{"formula": "HCl-induced splitting of Ga(OH)2(H2O)-PH2 (GaP model cluster) at its Ga–P bond under aqueous conditions", "case": "route starting with metal binding of the new group, in 1 M pre-associated etchant with 3 extra explicit solvent waters", "xc": "DLPNO-CCSD(T)/CBS//B3LYP-D4 plus ωB97M-V/SMD solvation", "remark": "this method missed its lab check; the vibrations don't confirm a saddle; includes the metal's uptake of water; the metal may hold too few waters", "Gibbs energy of the first transition state relative to the separated reactants (Ga-Cl forms, 25 °C) [kJ/mol]": -9.3}